With r²SCAN, we obtain for Fe1 O1 Se1 (No. 14) a per-axis rms displacement of Fe atoms from equilibrium at 298 K of 0.096 angstrom, a per-axis rms displacement of O atoms from equilibrium at 298 K of 0.093 angstrom and a per-axis rms displacement of Se atoms from equilibrium at 298 K of 0.084 angstrom. Calculations on Hf6 N1 O1 (No. 148) with r²SCAN yield a per-axis rms displacement of Hf atoms from equilibrium at 298 K of 0.061 angstrom, a per-axis rms displacement of O atoms from equilibrium at 298 K of 0.069 angstrom and a per-axis rms displacement of N atoms from equilibrium at 298 K of 0.066 angstrom.